Simulation summary

NiAu₃ (P4/mmm, #123), Li substituting for Au (next to 12 Au), 1 in every 24 substituted; HSE06; substitutional energy: -1.29 eV
chalcopyrite cadmium germanium diarsenide, Sb substituting for As, 1 in every 16 substituted; r²SCAN+D3(BJ)-ATM; substitutional energy: 0.46 eV
MgCd3Sn2O8 (Imm2), In substituting for Sn, 1 in 4; OFR2 (remark: doubtful: it includes the strain energy of another functional's geometry); substitutional energy: 1.58 eV
ScAlGe (I4/mmm, #139), Zn substituting for Ge, 1 in every 10 substituted; PBEsol; substitutional energy: 0.66 eV
RuB (P-6m2), In substituting for Ru, 1 in 18; MACE-MPA-0 (machine-learned potential); substitutional energy: 3.20 eV
Ca2Pt3Cu (R-3m), Co substituting for Cu, 1 in 4; PBEsol; substitutional energy: 0.46 eV
SrAuSi (P6̄m2, #187), Li substituting for Au, 1 in every 8 substituted; MS-B86bl (remark: doubtful: it includes the strain energy of another functional's geometry); substitutional energy: 1.45 eV
Ni₂ZrGe₂ (P4/nmm, #129), Si substituting for Ge (5-fold site), 1 in every 16 substituted; HSE06; substitutional energy: -0.60 eV
Cd₃SnS₄ (P4/mmm, #123), P substituting for S (next to 5 Cd and 1 Sn), 1 in every 16 substituted; PET-OMAD-S (machine-learned potential); substitutional energy: 1.22 eV
Mg₆Si₂N (Fm3̄m, #225), Co substituting for Mg, 1 in every 48 substituted; PBEsol; substitutional energy: 1.17 eV
IrCu₂O₅ (C2/c, #15), Se substituting for O (2-fold site), 1 in every 30 substituted; SevenNet-0 (machine-learned potential); substitutional energy: 2.44 eV
MgRhZn (I4mm, #107), Cd substituting for Mg, 1 in every 9 substituted; LDA (remark: doubtful: it includes the strain energy of another functional's geometry); substitutional energy: 0.46 eV
stannite-type Cu₂CdSnTe₄, Se substituting for Cd, 1 in every 4 substituted; PBEsol; substitutional energy: 1.74 eV
In2Al4As3Sb3 (P1), S substituting for As (next to 3 Al and 1 In), 1 in 6; SevenNet-0 (machine-learned potential); substitutional energy: -0.34 eV
Ba₂Zn₄Ga₃Ge (C222, #21), Cd substituting for Ga (5-fold site), 1 in every 9 substituted; r²SCAN+rVV10 (remark: doubtful); substitutional energy: 0.41 eV
CrIrGa₂ (Fm3̄m, #225), Al substituting for Ga, 1 in every 16 substituted; PBEsol; substitutional energy: -0.55 eV
Sn₂TiO₄ (P4₂/mbc, #135), Li substituting for Sn, 1 in every 8 substituted; r2SCAN; substitutional energy: -0.94 eV
D0c Pt₃Al, Ga substituting for Al, 1 in every 8 substituted; PBEsol; substitutional energy: 0.97 eV
Cu₂ZnSiSe₂Te₂ (C2, #5), Sb substituting for Te, 1 in every 12 substituted; r²SCAN+SOC (remark: doubtful: it includes the strain energy of another functional's geometry); substitutional energy: 0.95 eV
Pb₈SSe₃Te₄ (R3̄m, #166), Sb substituting for Se, 1 in every 6 substituted; r²SCAN+SOC (remark: doubtful: it includes the strain energy of another functional's geometry); substitutional energy: 1.65 eV
ordered Mg₀.₂Hg₀.₈Te (Cm, #8), Ga substituting for Hg (site 3 of 4), 1 in every 12 substituted; HSE06 (remark: doubtful: it includes the strain energy of another functional's geometry); substitutional energy: 0.34 eV
Ba₄O₃ (P4̄3m, #215), Sr substituting for Ba, 1 in every 16 substituted; HSE06; substitutional energy: -0.04 eV
ScHf2NbO8 (C2), N substituting for O (4-fold site), 1 in 16; PBEsol; substitutional energy: 5.16 eV
HfPd₆Ag (P4/mmm, #123), Mg substituting for Ag, 1 in every 4 substituted; r2SCAN; substitutional energy: -1.67 eV
AgZn2GaSe4 (Pm), Pb substituting for Ga, 1 in 4; r2SCAN; substitutional energy: 0.90 eV
Cd₇ZnSe₅Te₃ (Pm, #6), As substituting for Se (site 2 of 5), 1 in every 10 substituted; PBEsol; substitutional energy: 1.74 eV
Ba₃Ag₂ (R3̄, #148), La substituting for Ba (14-fold site), 1 in every 18 substituted; r²SCAN+SOC (remark: doubtful: it includes the strain energy of another functional's geometry); substitutional energy: 0.26 eV
Cr (Im-3m), Lu substituting for Cr, 1 in 32; OFR2; substitutional energy: 2.71 eV
CuAl2-type iron digermanide, Rh substituting for Ge, 1 in every 16 substituted; r²SCAN+rVV10 (remark: doubtful: it includes the strain energy of another functional's geometry); substitutional energy: 0.10 eV
SnPt2SSe5 (P3m1), P substituting for S, 1 in 4; r²SCAN+D3(BJ)-ATM; substitutional energy: 0.79 eV
gray As (R-3m), Sn substituting for As, 1 in 54; PBEsol+D3 (remark: doubtful: it includes the strain energy of another functional's geometry); substitutional energy: -0.31 eV
La₇In (Fm3̄m, #225), Ga substituting for In, 1 in every 4 substituted; PET-MAD-S 1.6 (machine-learned potential); substitutional energy: 0.54 eV